Crystal & System & Functional & Remark & Result \\
\hline
silanol-terminated SiO2(101) in the α-cristobalite structure, α_OH = 4.9 OH/nm² (single silanols only) & reaction O-Hf(NEt2)3* + NH3 → O-Hf(NH2)(NEt2)2* + HNEt2 (co-reactant's ligand exchange; following O-H* + Hf(NEt2)4 → O-Hf(NEt2)3* + HNEt2; the grafted Hf is bonded to one O and one OH of the surface), slab model with a 1.63 nm² lateral cell & HSE06-D3(BJ)//r²SCAN+rVV10 & r2SCAN+rVV10 missed its lab check on barriers; a higher saddle may lie on the way; a lower path may exist & E_a from the adsorbed state 1.11 eV; ΔE_TS with reactants at infinite separation as reference 0.45 eV; ΔE‡_rev (adsorbed products) 0.53 eV \\
Si(110) with a monolayer of H (one on each outermost Si atom) & etch step (*Si)(*SiH)2SiH + CF2(g) → (*SiH)2SiH-CF2-*Si (CF2 inserting into the Si-Si back bond), simulation box with 1.25 nm² in-plane area & HSE06-D3(BJ)//r²SCAN+rVV10 with a ωB97M-V cluster correction & r2SCAN+rVV10 missed its lab check on barriers & E_a (from the adsorbed state) 1.76 eV; saddle-point energy relative to the separated-reactant asymptote 1.64 eV; backward barrier 2.77 eV; overall activation energy (maximum energy increase from any state to any subsequent state) 1.76 eV \\